DFT results

Task: estimate the r²SCAN+U shifted to the HSE06 gap result for BaLa2NiO5 (space group Immm).
Answer: refractive index at 589 nm (along a) 2.11, refractive index at 589 nm (along b) 2.08 and refractive index at 589 nm (along c) 2.14

Q: What does r²SCAN shifted to the HSE06 gap give for K₂GeS₆O₂₁ (space group P3̄)?
A: The refractive index at 589 nm (across c) is 1.57 and the refractive index at 589 nm (along c) is 1.58.